Within r²SCAN, the (Nb_Zr–C_O) defect complex in monoclinic zirconium(IV) oxide (#14) (charge -1, on the O site with 4 Zr at 2.15 to 2.27 Å) (remark: such values missed their lab check, which had only other elements) is found to have an initial-state Zr 3d core-level shift (CLS) in binding energy vs. pristine bulk, mean over 2 atoms 2.7 Å from the defect centre of -0.61 eV and an initial-state Zr 3d core-level shift ΔEB with respect to the perfect crystal for the atom at 3.1 Å from the defect centre of -0.46 eV.
Within transition-state theory with Eckart tunneling on PBE0-D3(BJ)//ωB97X-D3(BJ), the gas-phase protolysis Sn(N(CH3)2)4 + CH3OH → Sn(N(CH3)2)3(CH3O) + HN(CH3)2 (remark: the same calculation in ωB97M-V missed its lab check on rates; overstated, as the saddle lies below the reactants) is found to have a log₁₀ of the second-order rate constant (cm³ molecule⁻¹ s⁻¹) in the infinite-pressure limit at 100 °C of -13.4, a log₁₀ of the second-order rate constant (cm³ molecule⁻¹ s⁻¹) in the infinite-pressure limit at 200 °C of -13.5, a log₁₀ of the second-order rate constant (cm³ molecule⁻¹ s⁻¹) in the infinite-pressure limit at 300 °C of -13.6 and a log₁₀ of the second-order rate constant (cm³ molecule⁻¹ s⁻¹) in the infinite-pressure limit at 400 °C of -13.6.
CHCHCC(ads) → C2H2(ads) + C2(ads) on C54-TiSi2(131), Si/Ti-terminated, Miller indices referred to axes a < b < c was studied in harmonic transition-state theory on RPBE//rev-vdW-DF2, where its log10 kf(200 °C) in s⁻¹ equals -5.3, its log10 kf(300 °C) in s⁻¹ equals -2.0, its log10 kf(400 °C) in s⁻¹ equals 0.4 and its log10 of the site-normalized backward rate constant in s⁻¹ at unit coverages, 300 °C equals -1.9.
interstitial Cl in amorphous In-Ga-Zn oxide (In:Ga:Zn = 1:4:1) was studied in HSE06 (remark: a learned potential made the glass; not checked against measurements; a lower hop is often missed; one hop doesn't show how mobile it is), where its std. dev. over sites of the minimum single-hop Cl migration energy, charge state -1 equals 0.59 eV.
The point defect C_O in hexagonal lanthanum sesquioxide (charge 0, spin 1, on the O site with 6 La at a mean 2.73 Å, about C2h symmetry, nucleus: La with 7 O at 2.36 to 2.74 Å, 5.14 Å from the atom with the most spin, mean of 4 alike) was studied in HSE06, where its net unpaired spin inside the atomic Voronoi polyhedron equals 0.001 electrons.
The reaction O-H* + O-Zr(C5H5)(NMe2)2* → (O)2Zr(C5H5)(NMe2)* + HNMe2 (later ligand exchange; following O-H* + ZrCp(NMe2)3 → O-Zr(C5H5)(NMe2)2* + HNMe2; the grafted Zr is bonded to one O of the surface) on Si(100)-(2×1), with one OH and one H on each dimer, and every OH on the same side of the row (1.18 nm² cell) was studied in HSE06-D3(BJ)//r²SCAN+rVV10 with a ωB97M-V cluster correction (remark: r2SCAN+rVV10 missed its lab check on barriers; may be largely strain), where its energy barrier equals 0.33 eV, its ΔE‡_rev (adsorbed products → TS) equals 1.00 eV and its overall barrier height including desorption, max(Ej − Ei) over all states i and later states j equals 0.62 eV.
substitutionally Mo-doped MgZnO2 (Pmc21), Mo_Zn on 3.12% of the Zn sites, 6.6×10²⁰ cm⁻³ (ordered alloy, periodic array of neutral dopants, at the undoped r2SCAN lattice, site symmetry 1, no spin-orbit coupling) was studied in r²SCAN (remark: not checked against measurements; another form is close in energy, and other methods may prefer it), where its rms electron–impurity matrix element times supercell volume at momentum transfer 0.56 Å⁻¹, 0.78 eV from the band edge equals 66 eV Å³.
Within optB86b-vdW on r²SCAN geometries, the point defect Rh_i in elemental tantalum (#136) (remark: not checked against measurements) is found to have a heat of solution of Rh from bulk rhodium of 1.71 eV.
an ordinary Si-O bond near the o-phase Hf0.5Zr0.5O2(100)/a-SiO2 interface (0.6 Å into the amorphous SiO2 from interface 1, total charge 0, reaction: Si-O + HCl → Si-Cl + H-O) was studied in r²SCAN+rVV10 (remark: one path at one site in one model; not checked against measurements), where its activation barrier in the forward direction equals 2.96 eV, its reverse reaction barrier equals 2.00 eV and its reaction energy equals 0.96 eV.
Within r²SCAN on HSE06 geometries, the (Nb_Hf–Mg_Hf) defect complex in monoclinic hafnium(IV) oxide (charge -2, spin 1/2, about C1 symmetry, nucleus: Nb with 7 O at 1.92 to 2.31 Å, part of the defect and with the most spin) (remark: not checked against measurements) is found to have a ⁹³Nb NQCC of 119 MHz.
The reaction GeH3SiH3(g) → GeH2SiH3* + H* (dissociative adsorption) at the two atoms of one dimer (bare Ge and bare Ge) on Ge(001)-(2×1):H surface, apart from the reacting sites (2.56 nm² cell) was studied in transition-state theory on r²SCAN+rVV10 (remark: this method missed its lab check on barriers), where its log10 r (r in s⁻¹ per free site), from the gas phase at 1 Torr and 300 °C equals 1.1, its log10 r (r in s⁻¹ per free site), from the gas phase at 1 Torr and 400 °C equals 1.2, its log10 r (r in s⁻¹ per free site), from the gas phase at 1 Torr and 500 °C equals 1.3, its log10 k (s⁻¹) for barrier crossing from the adsorbed state, 300 °C equals 8.1, its log10 k (s⁻¹) for barrier crossing from the adsorbed state, 400 °C equals 8.7 and its log10 k (s⁻¹) for barrier crossing from the adsorbed state, 500 °C equals 9.2.
GaN(0001) (0.75 ML OH and 0.25 ML H2O filling the Ga top sites) + 7.6 HCl adsorbed per nm² (1.05 nm² cell) was studied in r²SCAN+rVV10 (remark: a rebuilt layer, which a real surface needn't reach; the polar slab has an unscreened field; the starting surface has a lower form), where its Q_Bader (mean) of added H bound to 1 N equals 0.44 e and its average H-N distance for added H with 1 bonded N neighbors equals 1.028 Å.
Within ωB97M-V//r²SCAN+rVV10, the ligand transfer F* + SiF2Cl2 → Cl* + SiF3Cl, which hands Cl to a top Li atom (originally bonded to 5 F) on LiF(100) facet (1.18 nm² cell) (remark: not checked against measurements) is found to have a pre-reaction adsorption energy, negative for a bound state of -0.40 eV, a ΔE (separated reactants → separated products) of -0.29 eV, a reaction energy before product desorption, relative to the separated reactants of -0.57 eV and a ΔE_des of the gaseous product of 0.29 eV.
Within DD-PBE0 on HSE06 geometries, the (Va_C–Ga_Si) defect complex in 4H-carborundum (4H polytype, charge 0, spin 1/2, on the hexagonal site of Si and the quasi-cubic site of C, about Cs symmetry, nucleus: Si with 4 C at 1.88 to 1.89 Å, 3.03 Å from the atom with the most spin, mean of 2 alike) is found to have a net unpaired spin inside the atomic Voronoi polyhedron of 0.018 electrons.
Within optB86b-vdW on r²SCAN geometries, Na solute in titanium(IV) carbide (#225) (rich limits set by the pure elements or spontaneous vacancies, ignoring other compounds) (remark: the same calculation in r2SCAN missed its lab check; this route is in doubt) is found to have an activation energy for Ti-vacancy-mediated diffusion at equilibrium under Ti-rich conditions, referenced to the most stable site of 7.67 eV and an equilibrium activation energy for diffusion by the Ti vacancy mechanism, relative to its most stable site (C-rich limit) of 6.81 eV.
Within ωB97M-V/SMD//B3LYP-D4, Si–C bond scission in Si(OH)2F–CH3 (low-k SiCOH cluster model) by HF together with H3O⁺ in water (3 further explicit waters, etchant at 1 mol/L, its parts already together, associative path) (remark: this method missed its lab check) is found to have a reactant-complex free energy at 25 °C, referenced to the free reactants of 26.2 kJ/mol, a Gibbs free energy difference ΔG at 25 °C of transition state 1 (Si-F formation accompanied by H transfer) with respect to the sum of the isolated reactants of 57.0 kJ/mol, a free energy ΔG of the reaction intermediate referenced to infinitely separated reactants (adduct, 25 °C) of 42.4 kJ/mol, a Gibbs free energy of TS2 (Si–C bond cleavage with H transfer) relative to the separated reactants at 25 °C of 150.1 kJ/mol and a free energy of the product complex with respect to the isolated reactants at 25 °C of -78.0 kJ/mol.
Within rev-vdW-DF2//r²SCAN+rVV10, the reaction O-Ta(NMe2)4* → O-Ta(NMe2)2(NMeCH2)* + HNMe2 (hydrogen transfer between ligands; following O-H* + Ta(NMe2)5 → O-Ta(NMe2)4* + HNMe2; the grafted Ta is bonded to one O of the surface) on low-cristobalite SiO2(101) carrying 4.9 single (Q³) SiOH groups per 100 Å² (1.63 nm² cell) (remark: not checked against measurements) is found to have an energy of the separated products relative to the initial state of 1.32 eV, a reaction energy to the separated products, at the best site found of 1.10 eV, an E_adsorbed products − E_reactants, before desorption of 0.81 eV and a volatile by-product desorption energy of 0.52 eV.
Within transition-state theory on ωB97M-V//r²SCAN+rVV10, the ligand transfer F* + SiCl4 → Cl* + SiFCl3, which hands Cl to the added Zn atom (originally bonded to 5 F) on ZnF2(110) with a single extra ZnF2 formula unit (1.65 nm² cell) (remark: r2SCAN+rVV10 missed its lab check on barriers; a barrierless path may exist; the products lie above the transition state) is found to have a log10 k (k in s⁻¹) at 150 °C, starting from the adsorbed state of 10.6, a log10 k (k in s⁻¹) at 250 °C, starting from the adsorbed state of 10.8 and a log10 k (k in s⁻¹) at 350 °C, starting from the adsorbed state of 11.0.
The etch step *ZnCl + HCl(g) → *ZnCl-Cl + H (on 1 S) (HCl splitting its H-Cl bond; once the site has reacted with 1 HCl) on zb-ZnS(110), bare (1.22 nm² cell) was studied in r²SCAN+rVV10 (remark: not checked against measurements; a barrierless path may exist; a higher saddle may lie on the way; the saddle covers only a later part of the step), where its energy barrier from the adsorbed state equals 0.38 eV and its relative energy of the transition state, with the separated reactants as zero equals -0.30 eV.
Si–Br bond scission by HF2⁻(aq) in the Si(SiH3)3–Br cluster representing a halogen-etched Si surface (2 further explicit waters, etchant at 1 mol/L, associative path) was studied in ωB97M-V/C-PCM//B3LYP-D4 (remark: this method missed its lab check), where its reactant-complex free energy at 25 °C, referenced to the free reactants equals 18.5 kJ/mol, its free energy ΔG of the reaction intermediate referenced to infinitely separated reactants (adduct, 25 °C) equals -29.0 kJ/mol and its free energy of the product complex with respect to the isolated reactants at 25 °C equals -37.2 kJ/mol.
Within DD-RSH-CAM, the point defect Pd_Al in magnesium aluminium oxide spinel (#227) is found to have a spectral width of the emission at T = 300 K (h⁺ capture, initial q = -1) of 0.84 eV.
Within binary-encounter-Bethe (BEB) theory on G0W0 levels//ωB97X-D3(BJ), gaseous Hf(OMe)4(OMe2) (name: (dimethyl ether)tetramethoxohafnium) (remark: not checked against measurements) is found to have a peak total electron-impact ionisation cross-section of 32.9 Å² and an energy of the electron-impact ionisation cross-section maximum of 80 eV.
Within r²SCAN, an In atom (bonded to 5 O; 2.94 Å from the defect) at an O vacancy (charge +2; the missing O was bonded to 3 In and 1 Zn; nearest metals In at 2.0 Å, Zn at 2.2 Å, In at 2.2 Å, In at 2.9 Å and Zn at 3.1 Å) in amorphous 10:1:1 indium-gallium-zinc oxide (remark: such values missed their lab check, which had only other elements; a learned potential made the glass; includes a lasting rearrangement of the glass) is found to have a ¹¹⁵In quadrupolar coupling constant C_Q of -197 MHz and a η (EFG) of 0.60.
The reaction O-H* + (O)2InMe* → (O)3In* + CH4 (later ligand exchange; following O-H* + InMe3 → O-InMe2* + CH4 and then O-H* + O-InMe2* → (O)2InMe* + CH4; the grafted In is bonded to three O of the surface) on hydroxylated bixbyite In2O3(111), with 3.4 bridging OH per nm² (1.78 nm² cell) was studied in rev-vdW-DF2//r²SCAN+rVV10 (remark: not checked against measurements), where its reaction energy to the separated products at the best site found equals 2.50 eV.